Within PET-OMat-S (machine-learned potential), neutral Sn_Ge (site 6 of 6) in ordered Sn0.25Ge0.75 [#160] (32-atom cell, Ge-rich) is found to have an E_form of 0.14 eV.
Within PBEsol, Hf4Cr2CN5 [#164] is found to have a density of electronic states g(E) within roughly 0.4 eV on either side of the Fermi level of 0.322 states/eV per atom, a spin polarization around the Fermi energy of 2.52 % and a maximum atom-resolved spin moment of 2.071 μ_B.